First-principles data

Experiment gives unstrained FeTe (P4/nmm) an ordered moment of 2 μB (for Fe, approximate, slightly off-stoichiometric). At the PBEsol level, hexagonal iron(II) telluride in P6_3/mmc (-1% uniaxial strain along [0001]) shows a mean density of states in a window of roughly ±0.2 eV centred on EF of 0.818 states/eV per atom, an average band velocity magnitude at EF of 3.546 10⁵ m/s, a spin polarization P close to the Fermi level of -8.50 %, a largest on-site spin moment of 1.510 μ_B, a strain energy of 1.000 meV per atom and a uniaxial stress (+ tensile, − compressive) of -1.907 GPa.
According to PET-MAD-S 1.6 (machine-learned potential), W2Mo in P-3m1 (+1.5% biaxial strain in the (0001) plane) has a V/N of 16.2 Å³ per atom.
At the PBEsol level, ScTaPd6 in P4/mmm (+1.5% uniaxial strain along [001]) shows a V/N of 15.2 Å³ per atom.
At the MACE-MPA-0 (machine-learned potential) level, Mn3Co3Al2N2 in Pmmm shows an E_form of -0.39 eV/atom.
At the LAK level, Li2PbSi in P6_3/mmc (at 1 GPa) (remark: doubtful) shows a mean density of states in a window of roughly ±0.2 eV centred on EF of 0.351 states/eV per atom.
According to PBE+D3, CdHgTe2 in P-4m2 has a C33 of 64.23 GPa, a C44 of 20.21 GPa, a νH of 0.371, a polycrystalline longitudinal sound velocity of 3.202 km s⁻¹, an aggregate shear-wave velocity VS of 1.449 km s⁻¹ and a ΘD (elastic) of 149.7 K.
According to PBEsol, MnFe7B4 in Cmm2 has a mean density of states in a window of roughly ±0.4 eV centred on EF of 0.933 states/eV per atom, a spin polarization P close to the Fermi level of 1.97 % and a largest on-site spin moment of 1.721 μ_B.
At the PBE+U level, Na2MnO3 in C2/m shows a largest on-site spin moment of 3.240 μ_B.
At the PBE+D3 level, PbZn3Se2Te2 in Cm (+1.2% biaxial strain in the (010) plane) shows a computed minimum direct band gap of 1.249 eV.
At the PBE+D2 level, Mn2Sb2O5 in P-3m1 (remark: doubtful: the average over energy may be far from the value at the Fermi level itself, and can even change the other way) shows a mean density of states in a window of roughly ±0.2 eV centred on EF of 0.112 states/eV per atom and a spin polarization P close to the Fermi level of 73.51 %.
In the lab, unstrained CdS (P63mc) shows a longitudinal speed of sound of 4.25 km/s (single crystal, low temperature, resonant Brillouin scattering). In the lab, unstrained CdS (hexagonal, P63mc) shows a Poisson's ratio of 0.38 (293 K, polycrystal average from single-crystal data). In the lab, unstrained CdS (hexagonal, class 6mm, P63mc) shows a transverse speed of sound of 1800 m/s, or 1.8 km/s (piezoelectrically stiffened shear mode v4D). In the lab, unstrained CdS (wurtzite, P63mc) shows a Debye temperature of 219.32 K (from elastic constants). At the PBE level, cadmium sulphide in F-43m (on the lattice of CdSe) shows a νH of 0.230, a polycrystalline longitudinal sound velocity of 3.580 km s⁻¹, an aggregate shear-wave velocity VS of 2.120 km s⁻¹ and a ΘD (elastic) of 225.5 K.
According to PBEsol, HfZrNi2Al2 in Amm2 (+1% biaxial strain in the (001) plane) has a mean density of states in a window of roughly ±0.4 eV centred on EF of 0.529 states/eV per atom, a strain energy of 2.408 meV per atom and a mean in-plane stress (negative in compression) of 2.381 GPa.